DFT results

ruthenium monosilicide [Pm-3m], molybdenum impurity atoms dissolved, rich limits from the elemental reference phases or the onset of spontaneous vacancy formation, neglecting secondary compound phases / RPBE on r2SCAN geometries (remark: the same calculation in r2SCAN missed its lab check; this route is in doubt) / activation energy for Si-vacancy-mediated diffusion at equilibrium under Ru-rich conditions, referenced to the most stable site 4.73 eV / equilibrium E_a for Si-vacancy-assisted diffusion from the ground-state site, Si-rich 6.14 eV
TiSi2 [Cmcm], dissolved Bi, rich limits set by the pure elements or spontaneous vacancies, ignoring other compounds / r²SCAN (remark: this method missed its lab check) / activation energy for Si-vacancy-mediated diffusion at equilibrium under Ti-rich conditions, referenced to the most stable site 0.36 eV / equilibrium E_a for Si-vacancy-assisted diffusion from the ground-state site, Si-rich 1.07 eV
rhodium silicide [Pnma], beryllium impurity atoms dissolved, rich limits from the elemental reference phases or the onset of spontaneous vacancy formation, neglecting secondary compound phases / r²SCAN (remark: this method missed its lab check) / activation energy for Si-vacancy-mediated diffusion at equilibrium under Rh-rich conditions, referenced to the most stable site 2.08 eV / equilibrium E_a for Si-vacancy-assisted diffusion from the ground-state site, Si-rich 4.69 eV
nickel disilicide [Fm-3m], copper impurity atoms dissolved, rich limits from the elemental reference phases or the onset of spontaneous vacancy formation, neglecting secondary compound phases / RPBE on r2SCAN geometries (remark: the same calculation in r2SCAN missed its lab check) / activation energy for Si-vacancy-mediated diffusion at equilibrium under Ni-rich conditions, referenced to the most stable site 1.63 eV / equilibrium E_a for Si-vacancy-assisted diffusion from the ground-state site, Si-rich 2.10 eV